DFT results

P2/c InNbO4(110) on F-43m SiC(110) by r2SCAN+rVV10 -> work of separation 2.43 J/m², shortest distance across 1.68 Å, interface dipole -0.876 eV
monoclinic MgB2O4 (space group #15) by derived from HSE06 and from an estimate of the branch point (r2SCAN) -> shifted height of the branch point above the conduction-band bottom -3.848 eV
HoTl(100)/Cu(100) stack, coincidence cell 4 by r2SCAN+rVV10 -> work of separation 2.95 J/m², shortest distance across 2.56 Å, contact potential -1.08 eV
ScSe(100)/α-W(100) stack, coincidence cell 3 by r2SCAN+rVV10 -> work of separation 2.69 J/m², shortest distance across 2.56 Å, contact potential -1.57 eV
cubic Sc3InO (space group #221) by r²SCAN -> work of adhesion to Mg(0001) by r2SCAN 1.82 J/m², wetting ratio with Mg(0001) by r2SCAN 1.493
P21/m HfS3(001) on Fm-3m Li3Sb(110) by r2SCAN+rVV10 with HSE06 band edges -> valence offset (film less substrate) -1.86 eV, conduction offset (film less substrate) -0.946 eV
Tb2O2Te(102)/hexagonal CdS(10-10) stack by r2SCAN+rVV10 -> work of separation 0.802 J/m², shortest distance across 2.24 Å, interface dipole -1.38 eV
Ni(111) on LiYF4(112) (scheelite structure) by r2SCAN+rVV10 -> spacing 1.99 Å
Ibam Ba2ZnSb2(010) on I-42d CuInS2(101) by r2SCAN+rVV10 -> work of separation 0.896 J/m², shortest distance across 2.90 Å, interface dipole -2.33 eV
1L-MoSe2/1L-ZrSeS by r2SCAN+rVV10 -> binding energy 15.4 meV/Å², spacing 3.41 Å, interface dipole -0.0633 eV
Sr3P4(100)/Ag2SeO4(011) heterointerface by r2SCAN+rVV10 with HSE06 band edges -> valence offset (film less substrate) 1.54 eV, conduction offset (film less substrate) 1.00 eV
ThTe(100)/CoB(110) stack, coincidence cell 3 by r2SCAN+rVV10 -> work of separation 4.94 J/m², shortest distance across 2.58 Å, contact potential -1.33 eV
F-43m BAs(110) on P63/mmc GaSe(0001) by r2SCAN+rVV10 with HSE06 band edges -> valence offset (film less substrate) 0.229 eV, conduction offset (film less substrate) 0.190 eV
Pt(100)/CdCN2(01-12) stack by r2SCAN+rVV10 -> shortest distance across 2.10 Å, interface dipole 1.26 eV
I4/mmm Ba2ZrO4(001) on R-3m CuAlO2(01-12) by r2SCAN+rVV10 with HSE06 band edges -> valence offset (film less substrate) -1.49 eV, conduction offset (film less substrate) -0.374 eV
Im-3m Na(110) on P6/mmm AlB2(10-12), fit 4 by r2SCAN+rVV10 -> work of separation 1.53 J/m², shortest distance across 2.67 Å, contact potential -2.02 eV
Ta2Ni(101) on a SrN6(011) substrate by r2SCAN+rVV10 with HSE06 band edges (remark: this method failed a lab check: a barrier's change between two metals on one substrate) -> electron barrier 1.46 eV, hole barrier 3.46 eV
FeF2(001)/CdZnTe2(001) [zincblende (100)] stack by r2SCAN+rVV10 -> work of separation 0.680 J/m², shortest distance across 2.09 Å, interface dipole -0.373 eV
Pt(001) on a Sr-terminated orthorhombic perovskite-type SrZrO3(101) substrate by r2SCAN+rVV10 (remark: this method failed a lab check: a work of adhesion's change between two substrates) -> work of separation 1.54 J/m², work of adhesion (at most twice the metal's surface energy) 1.54 J/m², contact angle 113 degrees
LaCd(111)/rhombohedral Al2O3(0001) stack by r2SCAN+rVV10 (remark: this method failed a lab check: work of separation) -> work of separation 1.97 J/m²
trigonal Ti6N (space group #162) by r²SCAN -> volume 15.4 Å³ per atom
Ni3B(011)/MgNb2O6(110) stack by r2SCAN+rVV10 -> shortest distance across 1.85 Å, interface dipole 0.217 eV
TaN(10-10) (P-6m2)/HfGeO4(112) stack by r2SCAN+rVV10 -> shortest distance across 2.00 Å, interface dipole -0.230 eV
Al(110)/BaBiO3(10-1) stack by r2SCAN+rVV10 -> shortest distance across 1.73 Å, interface dipole -0.0574 eV